DFT results

fluorite-type CuAl2, neutral Cu monovacancy, 48-site supercell / DFT (PBEsol) / DOS near EF (about ±0.4 eV) 0.304 states/eV per atom